DFT results

LT-HfMo2O8, wavelength: 213, thickness: 1000, diameter: 30, bias: 2, gap: HSE06, bands: semilocal by AMSET (on r2SCAN's bands) -> mobility of electrons in the photodiode 10.4 cm²/(V s), mobility of holes in the photodiode 1.6 cm²/(V s)
RhIrSe3 in R-3, wavelength: 980, thickness: 1500, diameter: 20, bias: 2, gap: HSE06, bands: hse06 by AMSET (on HSE06's bands) -> mobility of electrons in the photodiode 270.4 cm²/(V s), mobility of holes in the photodiode 1443.9 cm²/(V s)
CdGa2GeAs4 in Pmn21, No. 31, wavelength: 850, thickness: 800, diameter: 10, bias: 2.8, gap: HSE06, bands: hse06 by AMSET (on HSE06's bands) -> mobility of electrons in the photodiode 6126.5 cm²/(V s), mobility of holes in the photodiode 354.5 cm²/(V s)
GeAs2S in Pmn21, No. 31, wavelength: 670, thickness: 2500, diameter: 30, bias: 5, gap: HSE06, bands: semilocal by AMSET (on r2SCAN's bands) -> mobility of electrons in the photodiode 346.3 cm²/(V s), mobility of holes in the photodiode 148.6 cm²/(V s)
FeGeSi in Cmce, No. 64, wavelength: 940, thickness: 600, diameter: 5, bias: 1.2, gap: own, bands: semilocal by AMSET (on r2SCAN's bands) -> mobility of electrons in the photodiode 14.6 cm²/(V s), mobility of holes in the photodiode 992.6 cm²/(V s)
La3Ga5O12 in Ia-3d, No. 230, wavelength: 213, thickness: 1200, diameter: 40, bias: 3, gap: HSE06, bands: semilocal, shift: 0.72 by AMSET (on r2SCAN's bands) (remark: with an input set by hand) -> mobility of electrons in the photodiode 122.1 cm²/(V s), mobility of holes in the photodiode 4.3 cm²/(V s)
AlGeSe in R-3m, No. 166 by AMSET (on HSE06's bands) -> mobility of electrons in the photodiode 145.3 cm²/(V s), mobility of holes in the photodiode 360.8 cm²/(V s)
HgIBr in Cmc21, No. 36, wavelength: 355, thickness: 2000, diameter: 50, bias: 3, gap: HSE06, bands: semilocal by AMSET (on r2SCAN's bands) -> mobility of electrons in the photodiode 5.4 cm²/(V s), mobility of holes in the photodiode 2.8 cm²/(V s)